DFT results

Calculations on ZrTiS2Se2 in P3m1 with SevenNet-0+D3(BJ) (machine-learned potential) yield a shear modulus (VRH average) of 19.98 GPa, an isotropic Young's modulus in the Voigt–Reuss–Hill (VRH) scheme of 52.30 GPa, an elastic modulus C11 of 114.6 GPa, an elastic modulus C12 of 38.06 GPa, an elastic modulus C13 of 22.63 GPa and an elastic modulus C33 of 51.27 GPa.